Simulation summary

bare monoclinic HfO2(-111), ordered monolayer of the thiol C11H25NS (R-SH → RS* + H*, R = 11-aminoundecyl, H* on a surface anion), 4.58 molecules per nm², 2 per cell by r2SCAN+rVV10 on rev-vdW-DF2 geometries (remark: this kind of calculation missed its lab check; such changes were mostly too negative; protons moved, so the layer isn't quite the equation's product) => change in work function on coating (the step in the vacuum level, with no band bending) -0.43 eV
bare anatase TiO2(101), ordered monolayer of the sulfonic acid C12H26O3S (R-SO3H → RSO3* + H*, R = dodecyl, H* on a surface anion), 5.17 molecules per nm², 2 per cell by r2SCAN+rVV10 on rev-vdW-DF2 geometries (remark: this kind of calculation missed its lab check; such changes were mostly too negative) => change in work function on coating (the step in the vacuum level, with no band bending) -0.79 eV